DFT results

At the GGA-PBEsol level, Zn3Sn3Se2Te4 (space group C2/m) shows an E_form of -0.26 eV per atom.

At the GGA-PBEsol level, CaLaY2Te4 (space group Imma) (Imma ordering, 62% unlike pairs) shows an E_form of -1.48 eV per atom.

At the SevenNet-l3i5 (machine-learned potential) level, In7P4As3 (space group R3m) (R3m order with 43% unlike pairs) shows an E_form of -0.23 eV per atom.

According to MS2, Hf4TiN4 (space group I4/m) (remark: doubtful: it includes the strain energy of another functional's geometry) has an E_form of -1.67 eV per atom.

At the AM05 level, Li2GeSe3 (space group Imm2) shows an E_form of -0.76 eV per atom.

According to MACE-MPA-0 (machine-learned potential), Co3Pt2Si5 (space group C2/m) has an E_form of -0.33 eV per atom.

According to MACE-MPA-0 (machine-learned potential), LaAg2BiS4 (space group P2/m) has an E_form of -0.79 eV per atom.

According to LDA, CsLiInBi (space group R3m) has an E_form of -0.37 eV per atom.

At the PET-OMat-S (machine-learned potential) level, Nb6Mo (space group C2/m) shows an E_form of -0.03 eV per atom.

At the SevenNet-l3i5 (machine-learned potential) level, GdAlH6 (space group R-3m) shows an E_form of -0.29 eV per atom.

According to LDA, Ni9InSn2 (space group P-6m2) (remark: doubtful: it includes the strain energy of another functional's geometry) has an E_form of 0.34 eV per atom.

At the LDA level, FePt2Ag (space group P4/mmm) (remark: doubtful: it includes the strain energy of another functional's geometry) shows an E_form of -0.09 eV per atom.

At the HSE level, ZnHfO3 (space group R3c) shows an E_form of -2.81 eV per atom.

According to r²SCAN+rVV10, CrMo2C2 (space group R-3m) has an E_form of -0.04 eV per atom.

At the HSE level, NbWCo9Cu (space group R3m) (remark: doubtful: the cell isn't fully relaxed) shows an E_form of 0.09 eV per atom.

According to mBEEF, TaWMoS6 (space group Cm) (remark: doubtful: it includes the strain energy of another functional's geometry) has an E_form of -0.87 eV per atom.

According to r²SCAN, ZnMoH6 (space group R-3m) has an E_form of 0.46 eV per atom.

At the MACE-MPA-0 (machine-learned potential) level, Hf2NbAl (space group Cmcm) shows an E_form of -0.25 eV per atom.

According to MACE-MPA-0 (machine-learned potential), RbK4CuAs2 (space group R-3m) has an E_form of -0.33 eV per atom.

According to r²SCAN-L, AuCu3-type PuPt3 (remark: doubtful: the cell isn't fully relaxed) has an E_form of -0.80 eV per atom. Measurements on it find a formation enthalpy of -219 kJ/mol (298 K, Knudsen effusion mass spectrometry).

According to GGA-PBEsol, MnPtSi2 (space group P2_1) (ferromagnetic) has an E_form of -0.48 eV per atom.

At the PET-OMat-S (machine-learned potential) level, In2Al4N3Sb3 (space group P3m1) shows an E_form of -0.24 eV per atom.

At the MACE-MPA-0 (machine-learned potential) level, SrCu2O3 (space group Pmmn) shows an E_form of -1.46 eV per atom.

At the GGA-PBEsol level, PtCu2Te6 (space group P-31m) shows an E_form of -0.16 eV per atom.